HSE06 run on Ba2IrZnO6 in Fm-3m (remark: doubtful: the cells may be in different spin or electronic states, so their differences needn't come from the stated change) finished: calculated bandgap = 1.5 eV
LDA run on CsScMnBr6 in P312, no. 149 finished: calculated bandgap = 1.9 eV
LDA run on CaV2O6 in C2/m, no. 12 finished: calculated bandgap = 2.7 eV
r2SCAN run on inverse Heusler Mn2CoGe, -2.25% biaxial strain in the (001) plane, other dimensions held finished: calculated bandgap = 0.0 eV
HSE06 run on Rb3K2CuAsP in R-3m, no. 166, R-3m order with 0% unlike pairs finished: calculated bandgap = 1.4 eV
HSE06 run on Sr2Bi2O2Se3 in C2/m, no. 12 finished: calculated bandgap = 1.8 eV
HSE03 run on Fe13CoIr2 in P4/mmm finished: calculated bandgap = 0.0 eV
HSE06 run on C12H20CoN2O12 in C2/m, no. 12 finished: calculated bandgap = 3.2 eV
DD-r²SCANH run on YGaI2Cl2 in P-1, no. 2 finished: calculated bandgap = 3.4 eV
PBEsol run on TaNbO5 in Pm, no. 6, at 2.5 GPa finished: calculated bandgap = 1.9 eV
HSE06 run on BaS in P63/mmc, no. 194 finished: calculated bandgap = 2.9 eV [experiment: BaS (Fm-3m): band gap = 4.0 eV]
HSE06 run on HgTlN3O6 in R3, no. 146 finished: calculated bandgap = 2.7 eV
r²SCANh run on Al7P6Sb in Cm, no. 8, at 0.5 GPa finished: calculated bandgap = 1.3 eV
GW (G0W0 from r²SCAN) run on C8H7BrO2Ru in P-1, no. 2 finished: calculated bandgap = 4.9 eV
vdW-DF2 run on Co4Rh in I4/m, at 16 GPa finished: calculated bandgap = 0.0 eV
HSE06@PBE run on ordered In0.5Al0.5P in P-4m2, no. 115, +1% uniaxial strain along [001] finished: calculated bandgap = 2.2 eV [experiment: In0.5Al0.5P (alloy, F-43m): smallest direct gap = 2.61 eV (film, 6e+17 carriers per cm³, p-type cladding layer in laser structure, photoreflectance)]